## Pt5ScSb [P4/mmm], uniaxially strained by +2.4% along [100]
HISS+SOC results
volume: 17.1 A^3/atom

## AlPd6Ta [P4/mmm], +2% strain along the [001] axis, no transverse cell relaxation
DFT-HSE06 results
calculated band-gap energy: 0.00 eV

## CdKRbTe [F-43m]
RS-DDH results
calculated minimum direct band gap: 2.093 eV

## ordered Y2Si0.5Ge0.5Se [Cmmm]
SCAN results
average DOS within approximately ±0.2 eV of the Fermi level: 0.174 states/eV per atom

## Cd3PbSe2S2 [P1], P1-type order, 50% pairs of dissimilar atoms
rev-vdW-DF2 results
remark: doubtful: it includes the strain energy of another functional's geometry
formation energy per atom: -0.55 eV per atom

## TiPtNiHg [I-4m2]
DFT-PBEsol results
volume: 14.9 A^3/atom

## SnInAu8Pd2 [P-1]
DFT-r2SCAN results
a-axis lattice constant: 5.250 Å
unit cell dimension b: 6.315 Å
lattice parameter c: 7.063 Å
mass per unit volume: 15.76 g cm⁻³
nearest-neighbor distance averaged over all atoms: 2.815 Å
minimum distance from Sn to its nearest neighbors: 2.807 Å

## AlGa4BAs4Sb2 [Cm]
r2SCAN+SOC results
hole eff. mass (directional harmonic avg.): 0.115 m₀

## Ni7PtB4 [Cmm2]
optB86b-vdW results
remark: doubtful: it includes the strain energy of another functional's geometry
formation energy per atom: -0.25 eV per atom

## Pb5SrTe6 [C2/m], (001) plane strained biaxially by +3%
MS1 results
calculated minimum direct band gap: 1.114 eV

## Ni2La3O7 [I4/mmm]
DFT-r2SCAN results
magnetization M: 0.25 μ_B/atom

## CeCO [C2/m]
DFT-PBEsol results
mass per unit volume: 6.486 g cm⁻³
nearest-neighbor distance averaged over all atoms: 1.980 Å
a-axis lattice constant: 6.744 Å
unit cell dimension b: 3.817 Å
lattice parameter c: 6.742 Å
β (conventional cell): 97.22 deg